Q: What does PBE0 give for Mg8Sc15NbO32 in R-3m?
A: The volume per atom is 11.9 Å^3/atom.

Q: What does r2SCAN+rVV10 give for Cu2CdGeTe2S2 in C2?
A: The bulk modulus is 66 GPa.

Q: What does r2SCAN, against HSE06's band edges give for Zr on Nb's site in rhombohedral KNbO3 in R3m?
A: The donor level below the CBM is 3.15 eV, the acceptor transition level relative to the valence band maximum is 0.53 eV and the deepest defect level measured from the nearest band edge is 0.53 eV.

Q: What does r2SCAN meta-GGA give for a Ba4ZnO(100) slab in Cmcm?
A: The ΔE_ads of undissociated H2 at the r²SCAN level is -0.09 eV.

Task: estimate the r2SCAN+rVV10 result for a MgSnSb2(112) slab in I-42d.
Answer: specific surface energy 0.60 J m⁻²

Task: estimate the r2SCANh result for CrCd8Ge7P16 in I-4.
Answer: ΔEf -0.16 eV per atom

Task: estimate the r2SCAN meta-GGA result for Ca3Ag3Zn2 in Cmcm.
Answer: mean E_vac for a set of vacancies 1.02 eV

Q: What does r2SCAN meta-GGA give for K3AuGe4 in Pmmn?
A: The net spin moment is 0.00 μB/atom.

Task: estimate the r2SCAN meta-GGA result for an AuRuTe4(10-1) slab in P2/m.
Answer: specific surface energy 0.51 J m⁻²

Task: estimate the r2SCAN meta-GGA result for MnCuAl2 in P4/mmm.
Answer: ΔEf -0.28 eV per atom

Task: estimate the GGA-PBEsol result for the (201) surface of SrRh3Sb2 in C2/m.
Answer: specific surface energy 1.21 J m⁻²

Task: estimate the r2SCAN meta-GGA result for an ErTl7(111) slab in Fm-3m.
Answer: ΔE_ads of undissociated NH3 at the r²SCAN level -1.03 eV

Q: What does r2SCAN meta-GGA give for Fe6Ga2Al in C2/m?
A: The bulk modulus is 144 GPa.

Task: estimate the r2SCAN meta-GGA result for BaCu2Ga2 in C2/c.
Answer: computed Eg 0.00 eV

Q: What does r2SCAN meta-GGA give for orthorhombic LaGaO3 in Pnma?
A: The ΔEf is -2.97 eV per atom.

Task: estimate the r2SCAN+rVV10 result for an In31HfTe16S32(10-1) slab in P1.
Answer: specific surface energy 0.50 J m⁻²